Calculated properties

We ran DFT-r2SCAN on Nb4Fe5Zn in P4/mmm and found that its plasma frequency is 2.60 eV, its rms Fermi velocity is 2.77 ×10⁵ m/s, its resistivity times mean free path is 22.7 ×10⁻¹⁶ Ω m², its lowest plasma frequency is 1.17 eV, its highest plasma frequency is 3.07 eV and its resistivity times mean free path along best axis is 16.3 ×10⁻¹⁶ Ω m².

When MgFeGa4O8 in Cm is calculated with r²SCAN+U, the hole mass (along a) is 9.4 m_e and the hole mass (along b) is 31 m_e.

We ran DFT-r2SCAN on Ti5HfN6 in C2/m (remark: metallic, and in good metals electrons carry most of the heat) and found that its electronic thermal conductivity by Wiedemann Franz at 300 K is 32 W/(m K), its bulk over shear modulus is 1.55, its longitudinal sound speed is 8.72 km/s, its transverse sound speed is 5.14 km/s, its mean sound speed is 5.70 km/s, its Debye temperature is 790 K and its minimum lattice thermal conductivity is 2.3 W/(m K).

We ran DFT-r2SCAN on Zn5Mg5Ba2 in Pmmm and found that its interband ε2 (0.5 eV) is 81, its interband ε2 (0.75 eV) is 48, its interband ε2 (1 eV) is 38, its interband ε2 (1.25 eV) is 33, its interband ε2 (1.5 eV) is 23 and its interband ε2 (2 eV) is 15.